Computed values

Crystal	Symmetry	Theory	Remark	Result
ZnRu2Ba2Sb4	P4/nmm, tetragonal	r2SCAN meta-GGA	-	heat of formation -0.60 eV/atom
Zr6ZnO	P-1	r2SCAN meta-GGA	-	shear modulus G 52 GPa; Young's modulus E 135 GPa
CaAs2O6	P-31m, trigonal	r2SCAN+rVV10	-	bulk modulus K 138 GPa
Nb2TaNaN4(011) slab	Pmma, orthorhombic	r2SCAN meta-GGA	-	γ_surf 1.93 J/m^2
LuLa3O6	P2_1/c, monoclinic	r2SCAN meta-GGA	-	mass density 7.16 g/cm3; decomposition energy (negative if stable) 62 meV per atom; energy of cohesion 6.99 eV/atom
LaZnO2	P21/c	r2SCAN meta-GGA	-	atomic volume 16.7 Å³ per atom
InNiPt2	P4/mmm, tetragonal	r2SCAN meta-GGA	the magnetic order is undecided	magnetic moment per atom 0.00 μB/atom
Ta2MoC2	P4/mmm	r2SCAN meta-GGA	-	atomic volume 12.1 Å³ per atom
Zn2AsN3	Cmc21	HSE06 hybrid DFT	-	calculated band gap Eg 2.98 eV
GaBe2CuTe4	I-4, tetragonal	HSE06 hybrid DFT	-	calculated band gap Eg 1.62 eV
Ga2MnCu3Se6(100) slab	Fdd2, orthorhombic	r2SCAN meta-GGA	-	workfunction 5.41 eV
Rh3CoSr6	P6_3/mcm, hexagonal	r2SCAN meta-GGA	-	calculated band gap Eg 0.00 eV
Sb2SiS6	P-4, tetragonal	r2SCAN+rVV10	-	magnetic moment per atom 0.00 μB/atom
Nb2AlScN4	P-3m1, trigonal	r2SCAN meta-GGA	-	bulk modulus K 291 GPa
CrRuAl3	Cmcm	r2SCAN meta-GGA	-	magnetic moment per atom 0.00 μB/atom
Pd2NbYSe5	Cm, monoclinic	r2SCAN+rVV10	-	magnetic moment per atom 0.00 μB/atom